Simulation summary

Si3N4/Al0.25Ga0.75N stack with interfaces on the polar Al0.25Ga0.75N faces, N atom (bonded to 3 Si at 1.70 to 1.77 Å; 5.2 Å from the defect's centre; 4.0 Å into the amorphous Si3N4 from the interface at the metal face (0001) of Al0.25Ga0.75N) at an N vacancy (charge -1; 1.2 Å into the amorphous Si3N4 from the interface at the metal face (0001) of Al0.25Ga0.75N) in a stack | PBEsol ΔSCF on HSE06 geometries (remark: atoms' shifts narrowly missed their lab check; one small model of the interface) | ΔBE (N 1s, same atom, with defect minus without): -0.29 eV | initial-state term of ΔE_B(N 1s) relative to the same atom in the defect-free model: -0.29 eV | final-state component of the N 1s CLS vs. the same atom in the defect-free cell: 0.00 eV
Ru2Al3 in I4/mmm, free-standing 1.34 nm diameter [100] nanowire, 32 atoms per repeat, as Al19Ru13, 300 K, current along the wire | RPBE on rescaled r²SCAN geometries (remark: not checked against measurements; its moments gain little, and may vanish with more k-points; another spin state competes) | ballistic conductance at -0.2 eV relative to the Fermi level: 12.2 G₀ | ballistic conductance at -0.1 eV relative to the Fermi level: 12.8 G₀ | ballistic conductance at +0.1 eV relative to the Fermi level: 11.5 G₀ | ballistic conductance at +0.2 eV relative to the Fermi level: 12.6 G₀
attack of aqueous HF2⁻, accompanied by NH4⁺, that breaks the Ge–Ge bond of the Ge cluster model Ge(OH)3-GeH3, associative reaction path, 1 M etchant as a preformed complex, 3 added explicit waters | ωB97M-V/SMD//B3LYP-D4 (remark: this method missed its lab check; ωB97M-V's barriers for Ge and SiGe are far above those from measured etch rates) | ΔG‡ component at 25 °C from the electronic energy in vacuum: 73.1 kJ/mol | solvation contribution to the Gibbs free energy of activation (implicit solvent, 25 °C): 25.1 kJ/mol | zero-point component ΔE_ZPE of the Gibbs activation energy at 25 °C: -4.3 kJ/mol | finite-temperature enthalpy correction to the Gibbs free energy barrier (without ZPVE) at 25 °C: -2.0 kJ/mol | entropic component of the activation free energy (−TΔS, 25 °C): 56.3 kJ/mol
amorphous Ga2O3 (a-Ga2O3), Ga atom (bonded to 4 O; 3.27 Å from the defect) at an O vacancy holding two H (charge +2; as one H on metal and a hydroxyl; the missing O was bonded to 3 Ga; nearest metals Ga at 1.8 Å, Ga at 1.9 Å, Ga at 2.3 Å, Ga at 3.0 Å and Ga at 3.7 Å) | HSE06 on r²SCAN geometries (remark: such values missed their lab check; a learned potential made the glass) | ⁷¹Ga C_Q: 12.4 MHz
AlN, Ca–B complex (Ca_Al–B_Al), charge +1, spin 1, about C1 symmetry, nucleus: Al with 4 N at 1.84 to 1.92 Å, 1.88 Å from the atom with the most spin | PBEsol on HSE06 geometries | e²qQ/h of ²⁷Al: -7.48 MHz | ∫(ρ↑ − ρ↓) dV over the atom's Voronoi cell: 0.004 electrons
theta-Al2O3, vacancy–N complex (Vac_Al–N_O), charge 0, spin 1, on the Al site with 4 O at a mean 1.77 Å and the O site with 3 Al at a mean 1.83 Å, about Cs symmetry, nucleus: O with 1 N at 1.27 Å and 2 Al at 1.94 to 1.95 Å, 1.27 Å from the atom with the most spin | DFT-HSE06 | ¹⁷O principal hyperfine coupling constant (smallest in magnitude): 4.44 MHz | intermediate-magnitude principal value of the ¹⁷O hyperfine tensor: -36.2 MHz | ¹⁷O A-tensor eigenvalue of largest magnitude: -51.3 MHz | core spin-polarisation contribution to A_iso(¹⁷O): 24.8 MHz
Si-terminated ZrSi2(021) surface covered by a layer of O atoms, axes c < a < b, 4.9 O atoms/nm² | rev-vdW-DF2 (remark: this method missed its lab check on pure metals) | mean adsorption energy per adsorbed O atom with respect to gaseous H2O minus H2, negative = exothermic: -1.30 eV
formation of neutral [Pb(C6H4O2)(H2O)2] and H⁺ from the [Pb(C6H5O2)(H2O)2]⁺ cation in water, ligand, in any protonation state: catecholate | PBE0-D3(BJ)/SMD//B3LYP-D4 with 12 explicit outer waters (remark: the same calculation in ωB97M-V/SMD missed its lab check; the method's mean absolute error on like measurements is 2.2 log units) | acid dissociation exponent at 25 °C: 2.5
bare GaN(10-10), ordered monolayer of the carboxylic acid C12H24O3 (R-COOH → RCOO* + H*, R = 11-hydroxyundecyl, H* on a surface anion), 4.06 molecules per nm², 2 per cell | BEEF-vdW on rev-vdW-DF2 geometries (remark: this kind of calculation missed its lab check; such changes were mostly too negative) | work function change upon coating (vacuum level shift, no band bending): -0.10 eV
A-La2O3, vacancy–Al complex (Vac_O–Al_La), charge +1, spin 1/2, on the O site with 6 La at a mean 2.73 Å, about Cs symmetry, nucleus: O with 1 Al at 1.80 Å and 3 La at 2.52 to 2.68 Å, 5.4 Å from the atom with the most spin, mean of 2 alike | DFT-HSE06 | atomic p spin population ρ_p (PAW sphere): 0.006 electrons
amorphous In-Ga-O with In:Ga = 3:1, O atom (bonded to 3 In; to 4 In without the defect; 2.81 Å from the defect) at an O vacancy holding one H (charge -1; as H on metal; the missing O was bonded to 4 In; nearest metals In at 2.0 Å, In at 2.3 Å, In at 2.3 Å, In at 2.3 Å and In at 3.6 Å) | LAK on r²SCAN geometries (remark: such values missed their lab check; a learned potential made the glass; it may ionize in a larger cell; metals trap two of the electrons, and in HSE06 such forms are almost never as stable as charge +1) | ¹⁷O C_Q: 2.85 MHz
abstraction HfF4(g) + SiCl3(g) → HfF3(g) + SiCl3F(g) | ωB97X-D3(BJ) | transition-state entropy at 298 K and 1 bar (relative to the separated reactants, doublet path): -167.6 J/(mol K) | zero-point contribution to the transition-state enthalpy (relative to the separated reactants, doublet path): 2.2 kJ/mol
hexagonal TiB2 in P6/mmm, #191, vacancy-assisted Ir migration, Ti-substitutional, in a pair with V_Ti, rich limits at Δμ_i = 0 or zero vacancy formation energy, whichever is reached first, without other compounds | RPBE on r²SCAN geometries (remark: the same calculation in r2SCAN missed its lab check; may not be converged with the cell's size; diffusion in real samples may be far faster) | activation energy of diffusion with equilibrium vacancies, Ti-rich: 9.40 eV | activation energy of diffusion with equilibrium vacancies, B-rich: 6.30 eV
amorphous In-Zn-O with In:Zn = 2:1, O atom (bonded to 3 In and 1 Zn; 3.99 Å from the defect) at an O vacancy (charge 0; the missing O was bonded to 3 In and 1 Zn; nearest metals Zn at 1.8 Å, In at 1.8 Å, In at 2.5 Å, In at 2.7 Å and Zn at 3.8 Å) | HSE06 on r²SCAN geometries (remark: such values missed their lab check; a learned potential made the glass) | ¹⁷O C_Q: 3.49 MHz
aqueous cleavage of the Si-O bond of Si(CH2OH)(OH)2-OSiH3 (a cluster model of a low-k film or a silane's monolayer) by F⁻, 3 added explicit waters, c(etchant) = 1 mol/L, along the associative path | LC-ωPBE-D3(BJ)/SMD//B3LYP-D4 (remark: this method missed its lab check) | largest free energy barrier at 25 °C measured from the reactants or any preceding minimum: 65.1 kJ/mol | per-bond log10 TST rate (rate in s⁻¹) for 1 M etchant at T = 25 °C: 1.4
Cl atom on the mixed Co/Si-terminated CoSi(100) surface bearing 6.8 CH3/nm², surface cell area 1.17 nm² | rev-vdW-DF2 | shortest Cl-Co distance (adsorbate Cl, surface Co): 2.21 Å
amorphous In-Ga-O with In:Ga = 1:5, Ga atom (bonded to 4 O at 1.81 to 1.89 Å), pristine, quenched model 8 | DFT-r2SCAN (remark: such values missed their lab check; a learned potential made the glass) | ⁷¹Ga C_Q: 13.6 MHz | η (EFG): 0.40
cubic AuAl2 in Fm-3m, #225, freestanding 1.73 nm (111) film, atomic layers: 15, termination: Al on Au (both surfaces), as-cut outer layer spacing: 0.87 Å | PBEsol on rescaled r²SCAN geometries (remark: this method missed its lab check on elements' work functions) | work function: 4.47 eV
amorphous In-Ga-Zn-O (In:Ga:Zn = 1:1:2), O atom (bonded to 2 In and 2 Zn; 3.82 Å from the defect) at an O vacancy (charge 0; the missing O was bonded to 1 In and 2 Zn; nearest metals Zn at 1.6 Å, Zn at 1.6 Å, In at 2.1 Å, Zn at 2.8 Å and In at 3.0 Å) | LAK on r²SCAN geometries (remark: such values missed their lab check; a learned potential made the glass) | ¹⁷O C_Q: 2.17 MHz
monoclinic HfO2(010) between TiN(001) electrodes with 7.5 more O per nm², added Ti atom (bonded to 6 O at 1.92 to 2.05 Å; 2.9 Å into the monoclinic HfO2(010) from the electrode's outer plane) at Ti on Hf's site (2.9 Å into the monoclinic HfO2(010) from the electrode's outer plane) in a stack | PBEsol ΔSCF on r²SCAN geometries (remark: atoms' shifts narrowly missed their lab check; one small model of the interface; a final state screened by an electron from the metal, up to 1 eV under the poorly screened one) | Ti 2p3/2 BE (vs. E_F, calibrated to one measured line): 457.15 eV | Ti 2p XPS chemical shift from the mean line of the electrode interior in the defect-free stack: 1.58 eV | initial-state contribution to the Ti 2p core-level shift relative to the mean line position inside the electrode without the defect: 1.13 eV | core-hole relaxation part of the Ti 2p chemical shift with respect to the average line inside the electrode in the pristine structure: 0.45 eV
β-Si3N4(0001) surface with 6.0 NH2 and 6.0 NH groups per nm², V atom (in Cl2OV; bonded to O and 2 Cl, and to N of the surface) of the adsorbed product of the step N-H* + VOCl3 → N-VOCl2* + HCl, adsorbate coverage of 0.67 per nm² | HSE06 ΔSCF on r²SCAN+rVV10 geometries (remark: not checked against measurements; the product may have lower forms; less sure, as electrons probably drifted into a level that the hole pulls down; less sure for a transition metal in a compound) | V 2p3/2 XPS chemical shift with respect to V bound to O and 3 Cl in gas-phase VOCl3: -4.04 eV
Si2N2O, PKA on the Si sublattice, in sinoite (c < b < a), an atom bonded to 3 N and 1 O in a 200-atom cell at 0 K, recoiling along [0.15 0.22 -1], 48° off-bond, 0.8 Å from the N atom 3.1 Å ahead, one 61.6 eV recoil event | r²SCAN molecular dynamics | final count of defect atoms (interstitials + shifted atoms + antisites): 2 | number of same-species replacements: 1 | distance between the initial and final positions of the primary knock-on atom (PKA): 0.3 Å
the reaction Al(CH3)3* → Al(CH3)2* + CH3* on Al-terminated RuAl(100) precovered with 13.0 F per nm², 1.07 nm² cell | r²SCAN+rVV10//rev-vdW-DF2 (remark: the same calculation in rev-vdW-DF2 missed its lab check on clean surfaces' barriers; the surface itself rearranges; the layer rearranges into a higher form than its reference, and a lower one may exist; an earlier saddle may be higher) | activation barrier relative to the adsorbed reactant: 0.20 eV | reverse activation barrier from the separately adsorbed products: 1.20 eV
Zr at the Σ19 (116)[1-10] STGB in bcc Mo, 1 solute atom per 0.61 nm² | DFT-PBEsol (remark: only its sign in r2SCAN was checked against measurements) | ΔW_sep per solute atom (Rice-Wang), as-cleaved solute site, negative for embrittlement: 0.72 eV